Computed values

A (110) slab of MgCN2 [No. 122] (12.6 Å film) was studied in vdW-DF2 (remark: doubtful: it includes the strain energy of another functional's geometry), where its surface energy γ equals 0.60 J m-2.
A 2D form of Mo2ReSe6 [No. 8] (1 layer) was studied in LDA, where its workfunction equals 4.22 eV.
A sheet of Hf3S2SeTe3 [Cm] (1 layer) was studied in rVV10, where its workfunction equals 4.89 eV.
In experiments on bulk Au (phase not stated), the band gap is 0 eV (a metal, no gap). The (11-20) surface of hcp Au [P63/mmc] (8.5 Å film) was studied in HSE06, where its calculated band gap E_g equals 0.00 eV.
Sn substituting for Ga (9-fold site) in Hf3Co2Ga4 [P-6] (25% Sn) was studied in vdW-DF2, where its electronic density of states near the Fermi level (within about 0.4 eV) equals 0.415 states/eV per atom.
A (100) slab of AuIn6Bi2 [No. 10] (13.4 Å film) was studied in WC (remark: doubtful: it includes the strain energy of another functional's geometry), where its surface energy γ equals 0.49 J m-2.
Within r2SCAN, the neutral Cu self-interstitial in RbCu2Br3 [No. 63] (24-atom cell) is found to have a maximum change in position of a host atom of 0.967 Å.
Within r2SCAN, a neutral Sc-site vacancy (site 2 of 2) in Sc4InN5 [No. 166] (30-atom cell) (remark: doubtful: the moment doesn't fit the electron count, so bands are partly filled on this k-mesh) is found to have a net μ_spin per cell of 1.935 μ_B and a largest local magnetic moment (spin contribution) of 0.359 μ_B.